OH-terminated m-HfO2(-111) (terminal OH: 2.3 nm⁻², bridging OH: 2.3 nm⁻²), surface Hf atom (bonded to 6 O, and to F of the adsorbate; 1.7 Å below the adsorbate-free surface's top heavy atom; one of 2 alike) beside reacted ClF3 (split into ClF2 (on Hf) and F (on Hf)), coverage 0.76 per nm² / PBEsol ΔSCF on r²SCAN+rVV10 geometries (remark: its lab check passed, but had no case like this; other products may be lower; less sure for a transition metal in a compound) / core-level Hf 4f7/2 binding-energy shift (relative to the substrate's own line) 0.17 eV